Calculated properties

rev-vdW-DF2 predicts that the reaction NbBr5* + SiH3* → NbBr4* + SiH3Br* on Si-terminated NbSi2(10-12) (remark: the surface itself rearranges; the barrier may be too low, as DFT didn't follow the whole path) has a dTS(Nb-Br), breaking bond of 3.37 Å, a forming Br-Si bond distance at the TS of 2.74 Å, a rigid-slab imaginary frequency at the first-order saddle point, given as a positive number of 30 cm-1, a q_ads(TS), net Bader charge of -1.23 e and a ZPE correction to Ea,fwd of -0.02 eV.